Computed values

LaGdO2Te (space group I4mm, No. 107)
functional: r2SCAN
mean combined spin moment of each Gd atom and the polarization it induces: 7 μB

FeGeOSe (space group P212121, No. 19)
functional: r2SCAN
mean combined spin moment of each Fe atom and the polarization it induces: 4 μB

tetragonal LiMnO2 (space group I41/amd, No. 141)
functional: r2SCAN
mean combined spin moment of each Mn atom and the polarization it induces: 3.93 μB

Ag2CoPdF6 (space group P-1, No. 2)
functional: r²SCAN+U
mean combined spin moment of each Co atom and the polarization it induces: 3 μB

ZnMn2Cl6 (space group C2/c, No. 15)
functional: r²SCAN+U+rVV10
mean combined spin moment of each Mn atom and the polarization it induces: 5 μB

Co2AuZn3 (space group Cmmm)
functional: r2SCAN
mean combined spin moment of each Co atom and the polarization it induces: 1.51 μB

LiMnAs (space group P4/nmm, No. 129)
functional: r2SCAN
mean combined spin moment of each Mn atom and the polarization it induces: 4.58 μB

CoGeAsO6 (space group C2/c, No. 15)
functional: r²SCAN+U
mean combined spin moment of each Co atom and the polarization it induces: 4 μB

Y7OsBr12 (space group R-3)
functional: r2SCAN
mean combined spin moment of each Os atom and the polarization it induces: 0.06 μB

NaCaMnCl5 (space group C2/c, No. 15)
functional: r²SCAN+U+rVV10
mean combined spin moment of each Mn atom and the polarization it induces: 5 μB

Y2Cr2O7 (space group I41/a, No. 88)
functional: r²SCAN+U
mean combined spin moment of each Cr atom and the polarization it induces: 2 μB

Ta2Co2Au (space group P4/mbm)
functional: r2SCAN
remark: With all its spins parallel, the crystal lies 22 meV per spin above this order in r2SCAN, which is far less than in the model. So its spins don't follow the model, and none of these values can be relied on
mean combined spin moment of each Co atom and the polarization it induces: 0.72 μB

Tl2Cu(CO3)2 (space group P21/c, No. 14)
functional: r²SCAN+U
mean combined spin moment of each Cu atom and the polarization it induces: 1 μB

EuHfSi2O7 (space group C2, No. 5)
functional: r²SCAN+U
mean combined spin moment of each Eu atom and the polarization it induces: 6.99 μB

Tl2CrCl5 (space group P4/mmm, No. 123)
functional: r²SCAN+U+rVV10
mean combined spin moment of each Cr atom and the polarization it induces: 3 μB

Rb2VO(P2O7) (space group P212121, No. 19)
functional: r²SCAN+U
mean combined spin moment of each V atom and the polarization it induces: 1 μB

CsNiI3 (space group P63/mmc)
functional: r²SCAN+U+rVV10
mean combined spin moment of each Ni atom and the polarization it induces: 2 μB

V2Ru5SiB2 (space group P4/mbm, No. 127)
functional: r2SCAN
mean combined spin moment of each V atom and the polarization it induces: 0.46 μB

Ag2CrO2 (space group P-3m1, No. 164)
functional: r2SCAN
mean combined spin moment of each Cr atom and the polarization it induces: 2.81 μB

NiSO4 (space group Pmn21, No. 31)
functional: r²SCAN+U
mean combined spin moment of each Ni atom and the polarization it induces: 2 μB

EuCd2As2 (space group P-3m1, No. 164)
functional: r²SCAN+U
mean combined spin moment of each Eu atom and the polarization it induces: 6.99 μB

β-TcCl3
functional: r²SCAN+rVV10
mean combined spin moment of each Tc atom and the polarization it induces: 1 μB

ZnCr2VO6 (space group P1, No. 1)
functional: r²SCAN+U
mean combined spin moment of each V atom and the polarization it induces: 1 μB

NbMn4Al (space group F-43m, No. 216)
functional: r2SCAN
mean combined spin moment of each Mn atom and the polarization it induces: 1.96 μB

SrOsTeO6 (space group P312, No. 149)
functional: r2SCAN
mean combined spin moment of each Os atom and the polarization it induces: 2 μB

Sr2MnSnSe5 (space group Cmc21, No. 36)
functional: r2SCAN
mean combined spin moment of each Mn atom and the polarization it induces: 4.92 μB

C9H3Co2FO6 (space group C2/c)
functional: r²SCAN+rVV10
mean combined spin moment of each Co atom and the polarization it induces: 3 μB

Na2MnOsO6 (space group I4/m)
functional: r2SCAN
mean combined spin moment of each Mn atom and the polarization it induces: 3.27 μB

Mn3Br7Cl (space group P3m1, No. 156)
functional: r2SCAN
mean combined spin moment of each Mn atom and the polarization it induces: 4.32 μB

Ba2LaCr2TaO8 (space group P4/mmm)
functional: r2SCAN
mean combined spin moment of each Cr atom and the polarization it induces: 3.52 μB

K2VBr4Cl2 (space group C2/m, No. 12)
functional: r²SCAN+U+rVV10
mean combined spin moment of each V atom and the polarization it induces: 1 μB

orthorhombic perovskite KMnF3 (space group Pnma, No. 62)
functional: r²SCAN+U
mean combined spin moment of each Mn atom and the polarization it induces: 5 μB